Computed values

Within optPBE-vdW, a neutral Zr vacancy (next to 5 N and 2 O) in Zr5N5O2 (C2/m) (36-atom cell) is found to have a DOS within ~0.4 eV of E_F of 0.166 states/eV per atom.
A lead substitutional on indium in Ba3 In1 O1 (R-3m, No. 166) (1/7 substitution) was studied in DFT (PBEsol), where its DOS within ~0.4 eV of E_F equals 0.726 states/eV per atom.